Simulation summary

- amorphous oxide of In and Zn in the atomic ratio 5:1, O atom (bonded to 4 In; 3.20 Å from the defect) at an O vacancy holding two H (charge +2; as one H on metal and a hydroxyl; the missing O was bonded to 2 In and 1 Zn; nearest metals Zn at 1.9 Å, In at 2.3 Å, In at 2.5 Å, Zn at 2.7 Å and In at 3.4 Å): LAK on r²SCAN geometries (remark: such values missed their lab check; a learned potential made the glass) ¹⁷O quadrupole coupling C_Q (eQV_zz/h) 2.30 MHz
- non-crystalline In–Ga–Zn oxide with [In]:[Ga]:[Zn] = 2:1:3, O atom (bonded to 2 Ga and 1 Zn at 1.82 to 2.09 Å), undefected host, quenched structure no. 7: HSE06 on r²SCAN geometries (remark: such values missed their lab check; a learned potential made the glass) ¹⁷O quadrupole coupling C_Q (eQV_zz/h) 5.69 MHz